Simulation summary

Boltzmann equation in the hybrid HSE06 predicts that FeCrO$_{3}$ [R32] (remark: without scattering by spins) has a κ$_{L}$ anisotropy (max/min) at 300 K from the HSE06 phonon BTE of 1.04, a HSE06-BTE phonon thermal conductivity at 300 K, minimised over all directions of 17.45 W/m-K and a Tr(κ$_{ph}$)/3 at 300 K at the HSE06 level of 17.7 W/m-K.